Computed values

[r2SCAN+rVV10] Rb2Au3TlSb2 (R-3m): energy of formation = -0.30 eV per atom
[DFT (r2SCAN)] Hg2Zn2(SO4)3 (P1): density = 4.70 g/cm³, energy above competing phases = 40 meV/atom, cohesive energy = 3.80 eV/atom
[an independent-particle absorption spectrum (r2SCAN+rVV10, shifted to HSE06's gap)] PdICl (P2_1/c) (remark: by direct transitions alone, 0.03 eV above the indirect gap): photon energy at which absorption reaches 1 per μm = 1.95 eV
[PBEsol+DMFT at 600 K with a fixed double counting, paramagnetic] Heusler Ru2MnSi (Fm-3m), double counting: fixed, kelvin: 600: paramagnet's gap by DMFT = 0.0 eV, paramagnet's largest lasting local moment along one axis by DMFT = 3.1 μB, largest instantaneous local moment along one axis by DMFT = 3.38 μB
[derived from harmonic phonons (r2SCAN+U, with PBE+U's Born charges)] NiCrF6 (R-3): harmonic heat capacity per volume at 298 K by r2SCAN+U = 2.86 MJ/(m³·K)
[DFT (r2SCAN)] RbSrBr3 (Pnma): net moment = 0.00 μB per atom
[r2SCAN+rVV10] Ra2ZnN2 (I4/mmm): volume = 24.0 Å³ per atom
[hybrid DFT (HSE06)] Sr4PbO5 (I4/m): computed least direct gap = 3.52 eV